| formula | symmetry | theory | bulk modulus B0 [GPa] | observed |
|---|---|---|---|---|
| α-iron(III) oxide | R-3c, #167 | DFT (r2SCAN) | 211 | bulk modulus 206.6 GPa (corundum) |
| ZnMg23Sb4As4N8 | Amm2, #38 | DFT (r2SCAN) | 90 | - |
| Zr4RbO2N3 | P-3m1, #164 | DFT (r2SCAN) | 175 | - |
| Bi3Pt2Li7 | P-3m1, #164 | r2SCAN+D4 | 50 | - |
| Al5Lu5SrSiO18 | P2_1, #4 | DFT (r2SCAN) | 213 | - |
| MoHf2Si2 | P4/mbm, #127 | DFT (r2SCAN) | 183 | - |
| Ir3MgGe2 | Pnma, #62 | DFT (r2SCAN) | 148 | - |
| In2SrGeN4 | I-42m, #121 | r2SCAN+rVV10 | 117 | - |
| Lu2O2CN2 | P-3m1, #164 | DFT (r2SCAN) | 141 | - |
| TaMgYSrO6 | Pc, #7 | DFT (r2SCAN) | 154 | - |
| Sc3FeNiLi3O8 | C2, #5 | r2SCAN+U | 143 | - |
| Ag2BiO4 | P2/m | DFT (r2SCAN) | 31 | - |
| Al24SnGe4TcO48 | Cm, #8 | DFT (r2SCAN) | 187 | - |
| Ni2CoGeAs | Pnma, #62 | DFT (r2SCAN) | 162 | - |
| Ir2BaP2 | P3_221, #154 | DFT (r2SCAN) | 136 | - |
| scandium monosilicide | I4_1/amd, #141 | DFT (r2SCAN) | 106 | - |